| crystal | case | theory | remark | result |
|---|---|---|---|---|
| reaction Mo(CH3)Cp2Cl* → MoCp2Cl* + CH3* on Mo(110) | - | RPBE//rev-vdW-DF2 | this method puts whole depositions too far uphill | surface reaction energy ΔE, each adsorbate in its own cell -0.44 eV |
| clean Ru(0001) surface | reaction Ru(tmm)(CO)3 → Ru(tmm)(CO)2* + CO* (Ru(tmm)(CO)3 = tricarbonyl(trimethylenemethane)ruthenium) at a full inhibitor layer of acetylacetone (enol) (bound by Hacac → C5H7O2* + ½ H2; 2.5 per nm²), less one molecule per cell,, 1.57 nm² surface unit cell | r2SCAN+rVV10 | not checked against measurements | energy of the adsorbed products relative to the separated reactants -2.95 eV |